Simulation summary

O vacancy decorated with SH near the interface of amorphous SiO2 on amorphous InGaZnO4, depth in a-InGaZnO4 = 0.8 Å, relative to interface 1; HSE06 (remark: one site in one model; a metastable level; the passivant doesn't stay bonded at the defect; includes a wider rearrangement of the stack; an unsure charge correction; this method missed its lab check); +4/+3 trap level above the valence band edge of amorphous InGaZnO4: 1.43 eV